First-principles data

wurtzite GaN [P63mc], Mg on Ga's site next to Mn on Ga's site, charge +1, spin 1, about Cs symmetry, nucleus: Ga with 4 N at 1.92 to 2.04 Å, 3.2 Å from the atom with the most spin, mean of 2 alike
functional: HSE06
remark: the isotropic part lacks core polarization
principal ⁶⁹Ga hyperfine value (smallest in size): 24.2 MHz
principal ⁶⁹Ga hyperfine value (middle in size): 24.4 MHz
principal ⁶⁹Ga hyperfine value (largest in size): 29.8 MHz

monoclinic Ga2O3, vacant gallium site complexed with a substitutional beryllium impurity at the gallium site, charge -1, spin 1/2, on the Ga site with 4 O at a mean 1.84 Å and the Ga site with 6 O at a mean 2.00 Å, about C1 symmetry, nucleus: Ga with 6 O at 1.89 to 2.20 Å, 2.2 Å from the atom with the most spin
functional: HSE06
remark: this charge is never the stable one; the ground state is unsure; the isotropic part lacks core polarization
principal ⁶⁹Ga hyperfine value (smallest in size): -15.9 MHz
principal ⁶⁹Ga hyperfine value (middle in size): -19.7 MHz
principal ⁶⁹Ga hyperfine value (largest in size): -19.9 MHz